Computed values

Calculations on thermal-mode ALD Rh on Rh(111) (precursor: RhH(PF3)4, co-reactant: (CH3)2NNH2) (doses: 10 Pa for 2 s then 100 Pa for 10 s, with 5 s purges) with a mean-field microkinetic model on r2SCAN+rVV10//rev-vdW-DF2 (worse than guessing on published processes) (remark: this model missed its lab check; the slab's lower magnetic state isn't used; self-limited growth, with solid C favoured; the precursor alone deposits more if its residues can form a compound; growth that counts as self-limited may still rise with the dose) yield a net Rh growth per cycle at 200 °C of 22 atoms/nm².